crystal  method  net Bader charge on the adsorbate [e]  work function change on adsorption (one adsorbate per 1.02 nm²) [eV]  highest harmonic wavenumber of the adsorbate [cm-1]
CH$_3$CNHC adsorbate on Ru(0001)  rev-vdW-DF2  -0.62  -0.91  3294